compound & symmetry & case & functional & remark & result \\
\hline
chromium sesquioxide & - & film with its surfaces parallel to the (010) planes, slab thickness of about 8 Å & MS-B86bl & not the ground state & largest spin moment on one atom 2.908 μB \\
Y$_{8}$As$_{4}$PSe$_{3}$ & No. 166 & neutral Se$_{\mathrm{As}}$ (site 2 of 2), 32 atoms per supercell, pure elements as reference & PET-OMAD-S (machine-learned potential) & - & formation energy -0.49 eV \\
Fe-Co-Pd-Ni compound FeCoPdNi & No. 99 & - & vdW-DF-C09 & - & density of states within about 0.2 eV of the Fermi level 1.055 states/eV per atom; mean Fermi velocity 2.820 10⁵ m/s; spin polarisation near the Fermi level -70.14 %; largest spin moment on one atom 2.748 μB \\
gadolinium manganese silicide GdMn$_{2}$Si$_{2}$ & No. 139 & - & SOGGA & - & density of states within about 0.2 eV of the Fermi level 0.541 states/eV per atom; spin polarisation near the Fermi level -7.32 %; largest spin moment on one atom 6.771 μB \\